r2SCAN predicts that an extra F atom at the dangling bond of a C atom bound to three Si atoms near the interface in model 2 of SiO2 on the (0001) and (000-1) faces of 4H-SiC (interface 2 (SiO2 on the carbon face, (000-1), of 4H-SiC), 0.9 Å into the 4H-SiC) (remark: one site in one model; the site was built around H, so may be tight; a lower structure may be missing; not checked against measurements) has a reaction energy of defect passivation against molecular F2, with the Fermi level half the band gap above the 4H-SiC valence band edge (positive if endothermic, negative if exothermic) of -2.75 eV and a passivation energy ΔE_pass with HF as precursor and 1/2 H2 as by-product (negative = exothermic), EF at midgap of 4H-SiC of 0.07 eV.